{"formula": "triclinic Os2OCl8", "sg": "P-1, triclinic", "xc": "HSE06+D3", "E_f [eV/atom]": -0.56}
{"formula": "rhombohedral BeSiO3", "sg": "R-3, rhombohedral", "xc": "r2SCAN", "E_f [eV/atom]": -2.76}
{"formula": "KRuBr6", "sg": "F-43m", "xc": "r2SCAN", "volume per atom [Å³ per atom]": 34.6}
{"formula": "monoclinic CsPSO6", "sg": "P2_1, monoclinic", "xc": "r2SCAN+rVV10", "net spin moment [μB/atom]": 0.00}
{"formula": "tetragonal Na2MnSe4", "sg": "I-42d, tetragonal", "xc": "r2SCAN", "volumetric mass density [g/cm^3]": 3.76, "formation energy ΔE_cp relative to the most competing phases [meV/atom]": 72, "E_coh per atom [eV/atom]": 3.01}
{"formula": "MoTeSe", "sg": "R3m", "xc": "r2SCAN+rVV10", "net spin moment [μB/atom]": 0.00}
{"formula": "monoclinic CoMo(OH)6", "sg": "P2_1, monoclinic", "xc": "r2SCAN+U+rVV10", "E_f [eV/atom]": -1.31}
{"formula": "Fe7Al", "sg": "Im-3m", "xc": "r2SCAN", "E_f [eV/atom]": -0.10}